DFT results

1. W26C27 (P-6m2), (11-20) surface: r2SCAN E_surf 3.73 J/m^2
2. (0001) trigonal Hg3Hf5N3 surface (P3m1): r2SCAN E_surf 0.92 J/m^2
3. (10-1) monoclinic Sb5Se5S2 surface (C2/m): r²SCAN+rVV10 E_surf 0.22 J/m^2
4. CsAg2CdAlS4 (P2/c), (100) surface: r²SCAN+rVV10 (remark: may be polar) E_surf 0.43 J/m^2